Calculated properties

With DFT-r2SCAN, we obtain for orthorhombic Na2LiGaP2 in No. 72 a formation energy of -0.65 eV/atom. With r2SCAN+rVV10, we obtain for monoclinic Tl4TiSe4 in No. 14 a formation energy of -0.76 eV/atom. With DFT-r2SCAN, we obtain for tetragonal SrMgPd in No. 129 a formation energy of -0.53 eV/atom. With DFT-r2SCAN, we obtain for cubic LiGdRhSb in No. 216 a formation energy of -0.89 eV/atom. Calculations on trigonal Li2ThBr6 in No. 162 with r2SCAN+rVV10 yield a formation energy of -1.85 eV/atom. Calculations on Ag7VF12 in R-3 with DFT-r2SCAN yield a formation energy of -1.69 eV/atom. With DFT-r2SCAN, we obtain for trigonal Na2LiRhH6 in No. 164 a formation energy of -0.44 eV/atom. With DFT-r2SCAN, we obtain for Sr4Pd4Si in P42/n a formation energy of -0.61 eV/atom. Calculations on trigonal Ba2SnTe3 in No. 164 with r2SCAN+rVV10 yield a formation energy of -1.45 eV/atom. Calculations on monoclinic NaCoNbSe3 in No. 11 with DFT-r2SCAN yield a formation energy of -0.90 eV/atom. With r2SCAN+U, we obtain for rhombohedral UNpO4 in No. 166 a formation energy of -3.67 eV/atom. With r2SCAN+U, we obtain for KCrF3 in P4/mmm a formation energy of -2.84 eV/atom. With r2SCAN+U, we obtain for tetragonal Tl2CaFeF6 in No. 139 a formation energy of -2.80 eV/atom. With r2SCAN+U, we obtain for orthorhombic Li4UF8 in No. 62 a formation energy of -3.50 eV/atom. Calculations on tetragonal TaRuIrGa in No. 119 with DFT-r2SCAN yield a formation energy of -0.61 eV/atom. Calculations on Sc6FeRh5 in Immm with DFT-r2SCAN yield a formation energy of -0.87 eV/atom. With DFT-r2SCAN, we obtain for monoclinic LaRhC2 in No. 9 a formation energy of -0.45 eV/atom. Calculations on tetragonal La2PtAuAl6 in No. 99 with DFT-r2SCAN yield a formation energy of -0.82 eV/atom. With r2SCAN+rVV10, we obtain for La5GaBi2 in Pbam a formation energy of -0.86 eV/atom. Calculations on tetragonal Y5IrIn4 in No. 123 with DFT-r2SCAN yield a formation energy of -0.67 eV/atom. With DFT-r2SCAN, we obtain for hexagonal Ca6RhAu2 in No. 189 a formation energy of -0.56 eV/atom. With DFT-r2SCAN, we obtain for Ag5SeF2 in Cm a formation energy of -0.60 eV/atom. Calculations on trigonal NiSe2 in No. 164 with r2SCAN+rVV10 yield a formation energy of -0.34 eV/atom. Experiment gives NiSe2 (Pa-3) a formation enthalpy of -115.5 kJ/mol (298.15 K, direct reaction calorimetry). Calculations on La3Mn4CmO12 in Pm with r2SCAN+U yield a formation energy of -2.97 eV/atom. Calculations on monoclinic Rb3Ca2PaS6 in No. 12 with r2SCAN+rVV10 yield a formation energy of -2.00 eV/atom. Calculations on Rh4Zn3Ge in R-3m with DFT-r2SCAN yield a formation energy of -0.56 eV/atom. With DFT-r2SCAN, we obtain for triclinic La4CoZn in No. 2 a formation energy of -0.10 eV/atom. Calculations on monoclinic Tb4OsCl4 in No. 15 with r2SCAN+rVV10 yield a formation energy of -1.82 eV/atom. With DFT-r2SCAN, we obtain for monoclinic Ba2Ca3Ag2 in No. 12 a formation energy of -0.16 eV/atom. With r2SCAN+rVV10, we obtain for TlAgI3 in P21/m a formation energy of -0.33 eV/atom. Calculations on KZnSnTe3 in P21/m with r2SCAN+rVV10 yield a formation energy of -0.58 eV/atom. With DFT-r2SCAN, we obtain for orthorhombic MnCoB in No. 62 a formation energy of -0.32 eV/atom.